## B$_2$MoRu$_5$Zr$_2$ (P4/mbm)
r²SCAN results
mean Bader basin volume (Zr): 12.3 Å³
mean Bader basin volume (Mo): 13.8 Å³
mean Bader basin volume (Ru): 16.4 Å³
mean Bader basin volume (B): 7.9 Å³

## C$_3$Nb$_2$Sc$_2$ (C2/m)
r²SCAN results
mean interband ε2 from 800 to 2500 nm: 24

## Ca$_2$Cu$_4$Ga$_2$La (C2/m)
r²SCAN results
reflectance (450 nm): 51 %
reflectance (550 nm): 61 %
reflectance (633 nm): 64 %
reflectance (650 nm): 65 %

## Cu$_6$YZr$_2$ (P6/mmm)
r²SCAN results
mean Bader charge (Y): 1.53 e
mean Bader charge (Zr): 1.46 e
mean Bader charge (Cu): -0.74 e

## As$_4$NiPd$_3$TiZr$_2$ (Pm)
r²SCAN results
quadrupole coupling size (Ni): 7.22 MHz
highest NQR line (Ni): 4.00 MHz

## Rb3Hg2F7 (I4/mmm)
r²SCAN results
energy above hull: 4 meV/atom
cohesive energy: 3.07 eV/atom
density: 5.56 g/cm³
formation energy with spin-orbit coupling: -2.282 eV/atom

## CeYGeCl2 (P3m1)
r²SCAN+rVV10 results
electron density of states mass: 1.1 m_e
effective density of conduction states at 300 K: 2.8e+19 per cm³
distance to the next conduction band of its spin: 0.00 eV
hole density of states mass: 20 m_e
effective density of valence states at 300 K: 2.2e+21 per cm³
distance to the next valence band of its spin: 0.00 eV

## Pt$_4$SiSr$_2$Zn$_3$ (P$\bar{4}$m2)
r²SCAN results
theoretical band gap: 0.0 eV